First-principles data

## amorphous Si<sub>3</sub>N<sub>4</sub> (NH<sub>2</sub>: 4.3 nm⁻², NH: 4.3 nm⁻²), surface N atom (bonded to 2 H and Si, and to Hf of the adsorbate; donating 2 H bonds to N; 0.8 Å below the adsorbate-free surface's top heavy atom) beside intact adsorbed Hf(NMe2)4, adsorbed at an areal density of 0.86/nm²
r2SCAN ΔSCF on r2SCAN+rVV10 geometries results
remark: its lab check passed, but had no case like this; one small patch, and a learned potential made the glass; the surface is metastable, as it has a lower form; a bond of the surface opens
N 1s BE (vs. E<sub>vac</sub> of the adsorbate-free surface, one-point calibration to experiment): 402.59 eV
binding energy offset of the nitrogen 1s photoemission peak from the substrate's own peak: 1.57 eV
initial-state contribution to the substrate-referenced nitrogen 1s binding-energy shift: 1.18 eV
screening component of the substrate-referenced nitrogen 1s binding-energy shift: 0.39 eV